1. tetragonal Pd9PtCu2 [P4/mmm, no. 123]: r²SCAN + SOC magnetocrystalline anisotropy coefficient -1.82 MJ/m³, magnetocrystalline energy -0.22 meV per magnetic atom
2. orthorhombic Ni5Pd [Cmmm, no. 65]: r²SCAN + SOC magnetocrystalline anisotropy coefficient 0.0068 MJ/m³, magnetocrystalline energy 0.0006 meV per magnetic atom
3. rhombohedral MnCu4Zn3 [R-3m, no. 166]: r²SCAN + SOC magnetocrystalline anisotropy coefficient -0.20 MJ/m³, magnetocrystalline energy -0.13 meV per magnetic atom
4. tetragonal Cr8Mn [I4/mmm, no. 139]: r²SCAN + SOC magnetocrystalline anisotropy coefficient -0.012 MJ/m³, magnetocrystalline energy -0.0010 meV per magnetic atom
5. CrMnIr2 [Pmm2]: r²SCAN + SOC magnetocrystalline anisotropy coefficient 6.63 MJ/m³, magnetocrystalline energy 1.1 meV per magnetic atom
6. Zr8VSn2 [Immm]: r²SCAN + SOC magnetocrystalline anisotropy coefficient 0.14 MJ/m³, magnetocrystalline energy 0.22 meV per magnetic atom
7. cubic HfFeCoSn [F-43m, no. 216]: r²SCAN + SOC magnetocrystalline anisotropy coefficient 0.040 MJ/m³, magnetocrystalline energy 0.0076 meV per magnetic atom
8. orthorhombic TiNi5Pt6 [Cmmm, no. 65]: r²SCAN + SOC magnetocrystalline anisotropy coefficient 2.69 MJ/m³, magnetocrystalline energy 0.54 meV per magnetic atom, μ₀H_K 18 T, magnetic hardness parameter 4.90, BH_max limit 28 kJ/m³